Formula	Case	Functional	Remark	Result
clean TiN(100)	surface Ti atom (bonded to H and 5 N; level with the adsorbate-free surface's top heavy atom) beside the adsorbed product of the step H2O → OH* + H* (H2O dissociates at a bond to H), areal coverage of 0.86 per square nanometer	PBEsol ΔSCF on r2SCAN+rVV10 geometries	its lab check passed, but had no case like this; the product may have lower forms	titanium 2p3/2 core-electron binding energy shift (ΔCEBE) from the same level in the substrate 0.11 eV
β-Si<sub>3</sub>N<sub>4</sub> (0001) with surface densities of 6.0 nm⁻² for NH<sub>2</sub> and 6.0 nm⁻² for NH	Ti atom (bonded to 4 O, and to N of the surface) of intact adsorbed Ti(OMe)4, areal coverage of 0.67 per square nanometer	HSE06 ΔSCF on r2SCAN+rVV10 geometries	not checked against measurements; less sure, as electrons probably drifted into a level that the hole pulls down; less sure for a transition metal in a compound	core-level Ti 2p3/2 binding-energy shift (relative to Ti bonded to 4 O in gaseous Ti(OMe)4) -1.30 eV